DFT results

With perturbation theory (r²SCAN), we obtain for monoclinic Li2Sn2Se3 (#12) an electronic dielectric constant supplied to AMSET of 10.8. With r²SCAN, averaged at 300 K, over all directions, we obtain for monoclinic YMoN3 (#15) an avg. m_h* of 1.08 m_e. With AMSET without the carriers' screening of phonons (r²SCAN's bands fitted to HSE06's, with spin-orbit coupling), we obtain for triclinic BaSbSe2F (#2) a relative contribution of polar optical phonons to hole scattering in the pure crystal at 600 K of 96 %, a p-type power factor anisotropy at 600 K (AMSET, best-axis peak over worst-axis value at the same doping) of 382.3, a (S²σ)_max for hole doping along the highest-PF axis (AMSET, T = 600 K) of 5.7 μW/(cm K²), a hole conductivity σ_p from AMSET (10¹⁹ holes/cm³, 600 K) of 1 S/cm and an AMSET-calculated mobility at 600 K for a hole concentration of 10¹⁹ cm⁻³ of 1 cm2/V·s. With DFT-r2SCAN, we obtain for Ba4Nb2WO12 (R3m) a crystal density of 6.78 g/cm^3, an E_hull (compound itself excluded from the hull) of -2 meV per atom and a cohesive energy of 6.42 eV atom⁻¹. Calculations on tetragonal NaSn3Se4 (#139) with r²SCAN+rVV10 yield a transport spin polarisation P_t (negative for minority spin) of 0.00 %, a v_F (rms) of 5.25 10⁵ m/s, a minimum plasma frequency over all directions of 2.18 eV, a resistivity–mean free path product of 28.3 10⁻¹⁶ Ω m², a ρ × λ (best axis) of 22.5 10⁻¹⁶ Ω m² and a ρλ along the worst axis of 59.4 10⁻¹⁶ Ω m². Calculations on monoclinic CaScAlSiO6 (#14) with DFT-r2SCAN yield a shear modulus G of 66 GPa and an E of 167 GPa. Calculations on tetragonal AcIrI (#129) with rev-vdW-DF2 yield a crystal density of 9.69 g/cm^3, an E_hull (compound itself excluded from the hull) of 268 meV per atom and a N(E_F) of 0.49 per eV per atom. Calculations on orthorhombic TiSeCl (#62) with r²SCAN+D4 yield a calculated band gap E_g of 0.0 eV. Calculations on the monoclinic Zr2PtSi2 (001) surface (#12) with DFT-r2SCAN yield a work function Φ of 4.7 eV. Calculations on the hexagonal CaAgAs (11-21) surface (#189) with DFT-r2SCAN yield a specific surface energy of 0.8 J m⁻². Calculations on MgGeAs2 (I-42d) with HSE06+D3 yield a volume of 24 Å³/atom. Calculations on monoclinic SrLaTa2O3N3 (#8) with DFT-HSE06 yield a calculated smallest direct gap of 2.30 eV, a calculated E_g^SOC of 2.22 eV, a crystal density of 8.52 g/cm^3 and an E_hull (compound itself excluded from the hull) of -1 meV per atom.